HSE06 hybrid DFT predicts that the Mn–vacancy complex (Mn_Ga–Vac_Ga) in GaN (total spin moment of 4 μB in the +1 charge state and 5 μB in the 0 charge state) (remark: the spin is unsure) has a (+/0) donor level above the valence band of 0.97 eV and a (+/0) donor level below the conduction band of 2.25 eV.

r2SCAN with HSE06 band edges predicts that an interstitial W atom (W_i) in B4C (Cm) (remark: a lower state may be missing; spin-orbit coupling matters here, and is left out; less sure for a partly filled d or f shell; the host's gap may be too narrow) has a (0/−) acceptor level above the valence band of 2.72 eV, a (0/−) acceptor level below the conduction band of 1.08 eV, a (−/2−) double acceptor level above the valence band of 3.18 eV and a (−/2−) double acceptor level below the conduction band of 0.62 eV.

HSE06 on r2SCAN geometries gives an interstitial Ni solute atom in hydrogenated amorphous silicon carbonitride SiCN:H (39% H) (cell average, taking the minimum-energy configuration from each cell) (remark: not checked against measurements; the glass is a bond-switching model; charge or spin leaves the guest in some cells; an electronic state is unsure; this method may prefer other sites; inside a band) a (3+/2+) triple donor level above the valence band of -0.77 eV.

HSE06 hybrid DFT gives an interstitial Zn atom (Zn_i) in ferroelectric LiNbO3 (remark: a lower state may be missing; the host's gap is unsure; the guest may have taken a host atom's site; this method missed its lab check) a (2+/+) double donor level above the valence band of 4.56 eV and a (2+/+) double donor level below the conduction band of 0.67 eV.